Calculated properties

With r2SCAN meta-GGA, we obtain for Zr4ZnC2 [Cmcm] a formation energy per atom of -0.7 eV atom⁻¹.

With r2SCAN meta-GGA, we obtain for CsRb₂CdF₅ [Immm] a formation energy per atom of -2.8 eV atom⁻¹.